{"compound": "CeAuOS", "space_group": "Cmme", "method": "PBEsol", "volume per atom [Å^3/atom]": 17.5}